Computed values

| formula | space group | system | theory | remark | result |
|---|---|---|---|---|---|
| MgAl2O4 spinel | Fd-3m | Mn on Al's site | r2SCAN | - | number of unpaired spins in charge state +1 3; number of unpaired spins in charge state 0 4; number of unpaired spins in charge state -1 5; on-site magnetic moment of Mn in the +1 charge state, integrated over the PAW sphere 2.90 Bohr magnetons; on-site magnetic moment of Mn in the 0 charge state, integrated over the PAW sphere 3.69 Bohr magnetons; on-site magnetic moment of Mn in the -1 charge state, integrated over the PAW sphere 4.48 Bohr magnetons |
| ordered Mg$_{0.25}$Zn$_{0.75}$Se | P$\bar{4}$3m | substitutional Pt impurity at the Mg site, ordered alloy | r2SCAN | the spin is unsure | number of unpaired spins in charge state 0 2; number of unpaired spins in charge state -1 1; number of unpaired spins in charge state -2 0.0; on-site magnetic moment of Pt in the 0 charge state, integrated over the PAW sphere 0.96 Bohr magnetons; on-site magnetic moment of Pt in the -1 charge state, integrated over the PAW sphere 0.56 Bohr magnetons |